DFT results

Crystal, Space group, Theory, Remark, Formation energy [eV per atom]
Ag₂BaS₂, "I4₁/amd, No. 141", DFT-r2SCAN, -, -1.1
In₂Ba₃As₃P, "C2, No. 5", DFT (LDA), doubtful: it includes the strain energy of another functional's geometry, -0.8
MgBaAsBr, "P4/nmm, No. 129", r²SCAN+SOC, -, -1.6
GaAlZnO₄, "Imma, No. 74", r²SCAN+D4, -, -2.5
Hg₄SnSe₄Te, "I4̄m2, No. 119", MACE-MPA-0 (machine-learned potential), -, -0.2
zinc indium selenide, "R3m, No. 160", SevenNet-l3i5+D3(BJ) (machine-learned potential), -, -0.5
CaBiPO6, P312, DFT-PBEsol, -, -1.9
AlInAuAgS₂Se₂, "C2, No. 5", DFT-PBEsol, -, -0.5
In₄AuCo, "P4/mmm, No. 123", DFT-PBEsol, -, -0.1
TaRe3S4Se4, P3m1, DFT (LDA), doubtful: it includes the strain energy of another functional's geometry, -0.4
Bi₂CdBa₂, "Cmc2₁, No. 36", DFT (LDA), -, -0.9
lutetium pyrogermanate, "C2/m, No. 12", r²SCAN+D3(BJ), -, -2.8
GaNb, "Cmmm, No. 65", MS-B86bl, -, -0.3
Na2CaZnF6, Fm-3m, PET-MAD-S 1.6 (machine-learned potential), -, -3.1
ZnPdHf₄, "Cmmm, No. 65", DFT-r2SCAN, -, -0.4
TiPd2Sb, P4/mmm, DFT-HSE06, -, -0.7
Zr8SnGe3, I4mm, DFT-HSE06, -, -0.7
TiZr₂HfN₄, "Cmmm, No. 65", DFT-r2SCAN, -, -1.9
AuPdPtMg, "Pmmm, No. 47", PET-OMAD-S (machine-learned potential), -, -0.5
Cu₅Au, "P6̄2m, No. 189", MS0, doubtful: it includes the strain energy of another functional's geometry, 0.0
Ti2NbMg, P4/mmm, optB88-vdW, doubtful: it includes the strain energy of another functional's geometry, 0.1
SrCdO2, R-3m, DFT-PBEsol, -, -1.9
CsRbH2, R3m, RPA@r²SCAN, -, -0.3
Li2ZnCl4, P-42m, r²SCAN+D3(BJ), -, -1.8
W₂InYO₈, "P3̄m1, No. 164", DFT-HSE06, -, -2.4
Al₃PdAg₂Zr₃, "P6̄2m, No. 189", SevenNet-l3i5 (machine-learned potential), -, -0.5
ordered Mg₀.₂₅Hg₀.₇₅O, "Cmmm, No. 65", DFT-HSE06, -, -0.7
Ga₃GeSe₂, "Immm, No. 71", PET-OMAD-S (machine-learned potential), -, -0.2
LaPtGe₂Sn, "I4mm, No. 107", r²SCAN+SOC, -, -0.7
HgZn₂PI₃, "Pm, No. 6", DFT-PBEsol, -, -0.5
Hf2PdCu, P4/mmm, DFT-r2SCAN, -, -0.4
NaRbS, "F4̄3m, No. 216", DFT (LDA), -, -1.2